Relaxed structures from a DFT study of the reaction SiH4* → SiH3* + H* on Si-terminated NiSi2(111) precovered with 7.8 Cl per nm²

They can include metastable forms and reference structures, such as a clean host or a free molecule. Learned potentials proposed many of the starting structures, and made any amorphous part.

A slab (Cl9Ni36Si72), relaxed in rev-vdW-DF2 with the first 54 atoms held:
117
Lattice="11.5344 0 0 -5.7672 9.9891 0 0 0 30" pbc="T T F"
Si 0 2.22 6
Si 3.845 2.22 6
Si 7.69 2.22 6
Si -1.922 5.55 6
Si 1.922 5.55 6
Si 5.767 5.55 6
Si -3.845 8.879 6
Si 0 8.879 6
Si 3.845 8.879 6
Ni 1.922 1.11 6.785
Ni 5.767 1.11 6.785
Ni 9.612 1.11 6.785
Ni 0 4.44 6.785
Ni 3.845 4.44 6.785
Ni 7.69 4.44 6.785
Ni -1.922 7.769 6.785
Ni 1.922 7.769 6.785
Ni 5.767 7.769 6.785
Si 0 0 7.57
Si 3.845 0 7.57
Si 7.69 0 7.57
Si -1.922 3.33 7.57
Si 1.922 3.33 7.57
Si 5.767 3.33 7.57
Si -3.845 6.659 7.57
Si 0 6.659 7.57
Si 3.845 6.659 7.57
Si 1.922 1.11 9.139
Si 5.767 1.11 9.139
Si 9.612 1.11 9.139
Si 0 4.44 9.139
Si 3.845 4.44 9.139
Si 7.69 4.44 9.139
Si -1.922 7.769 9.139
Si 1.922 7.769 9.139
Si 5.767 7.769 9.139
Ni 0 0 9.924
Ni 3.845 0 9.924
Ni 7.69 0 9.924
Ni -1.922 3.33 9.924
Ni 1.922 3.33 9.924
Ni 5.767 3.33 9.924
Ni -3.845 6.659 9.924
Ni 0 6.659 9.924
Ni 3.845 6.659 9.924
Si 0 2.22 10.709
Si 3.845 2.22 10.709
Si 7.69 2.22 10.709
Si -1.922 5.55 10.709
Si 1.922 5.55 10.709
Si 5.767 5.55 10.709
Si -3.845 8.879 10.709
Si 0 8.879 10.709
Si 3.845 8.879 10.709
Si -1.891 3.319 12.287
Si 1.966 3.306 12.299
Si 5.801 3.312 12.275
Si -3.824 6.645 12.281
Si 0.034 6.638 12.313
Si 3.885 6.632 12.297
Si -5.734 9.97 12.295
Si -1.897 9.976 12.291
Si 1.951 9.969 12.294
Ni 0.044 2.199 13.034
Ni 3.894 2.204 13.041
Ni 7.728 2.204 12.995
Ni -1.914 5.537 13.043
Ni 5.808 5.516 13.049
Ni -3.817 8.862 13.035
Ni 0.019 8.873 13.044
Ni 3.888 8.852 13.037
Ni 1.983 5.51 13.065
Si 1.978 1.094 13.833
Si 9.642 1.093 13.823
Si 0.018 4.425 13.792
Si 1.949 7.757 13.787
Si 5.81 1.107 13.89
Si 3.907 4.407 13.929
Si 7.712 4.406 13.907
Si 5.807 7.728 13.853
Si -1.902 7.76 13.854
Si 7.765 2.183 15.368
Si 0.028 2.194 15.492
Si 3.924 2.214 15.495
Si -1.942 5.522 15.489
Si 1.927 5.542 15.532
Si 5.815 5.476 15.48
Si -3.821 8.861 15.479
Si 0.016 8.898 15.52
Si 3.884 8.867 15.49
Ni -0.009 4.432 16.022
Ni 1.931 7.773 16.017
Ni 1.973 1.09 16.072
Ni 9.65 1.088 16.085
Ni 5.809 7.727 16.105
Ni -1.91 7.755 16.116
Ni 5.868 1.134 16.177
Ni 7.716 4.338 16.222
Ni 3.808 4.458 16.205
Si 1.84 3.288 16.935
Si 0.014 6.647 16.923
Si 3.835 6.744 16.933
Si 3.899 0.01 16.998
Si -1.855 3.291 17.003
Si -3.822 6.622 16.965
Si -5.728 9.969 16.974
Si 1.986 9.952 16.992
Si 6.421 2.926 17.596
Cl 4.661 3.957 18.266
Cl 1.726 3.256 19.006
Cl -1.533 3.442 19.041
Cl 0.073 6.631 18.992
Cl 3.814 6.856 19.006
Cl 2.026 9.58 19.024
Cl -5.691 9.938 19.047
Cl 3.894 0.034 19.076
Cl 6.998 2.597 19.568
